Compound & Space group & Functional & Result \\
\hline
BaLa4NiSe4 & R-3m & r2SCAN+rVV10 & average volume per atom 29.2 A^3/atom \\
CsAuBr3 & I4/mcm, #140 & r2SCAN+rVV10 & average volume per atom 32.9 A^3/atom \\
CrZrF6 & I4/mmm & DFT-HSE06 & computed minimum vertical gap between the valence and conduction bands 3.77 eV \\
Rb$_2$Co$_2$O$_5$ & R32, no. 155 & r2SCAN+U & net magnetic moment μ 0.00 μ_B/atom \\